DFT-PBEsol run on monoclinic gallium sesquioxide, substitutional H on the O site, threefold (two tetrahedral Ga neighbors) O site, charge +1 finished: minimum principal value of the onsite force-constant tensor Φ_ii of the hydrogen atom = 1.8 eV/Å², intermediate principal value of the onsite force-constant tensor Φ_ii of the hydrogen atom = 3.9 eV/Å², on-site force constant of H along the stiffest direction = 7.5 eV/Å²
DFT-HSE06 run on wurtzite gallium mononitride, H in an interstitial position, charge -1 finished: minimum principal value of the onsite force-constant tensor Φ_ii of the hydrogen atom = 5.5 eV/Å², intermediate principal value of the onsite force-constant tensor Φ_ii of the hydrogen atom = 7.6 eV/Å², on-site force constant of H along the stiffest direction = 7.6 eV/Å²
DFT-PBEsol run on MgO (Fm-3m), interstitial H, charge +1 finished: minimum principal value of the onsite force-constant tensor Φ_ii of the hydrogen atom = 4.4 eV/Å², intermediate principal value of the onsite force-constant tensor Φ_ii of the hydrogen atom = 4.4 eV/Å², on-site force constant of H along the stiffest direction = 35.9 eV/Å²
DFT-HSE06 run on bixbyite diindium trioxide (Ia-3, #206), H in an interstitial position, charge +1 finished: minimum principal value of the onsite force-constant tensor Φ_ii of the hydrogen atom = 2.8 eV/Å², intermediate principal value of the onsite force-constant tensor Φ_ii of the hydrogen atom = 3.8 eV/Å², on-site force constant of H along the stiffest direction = 40.1 eV/Å²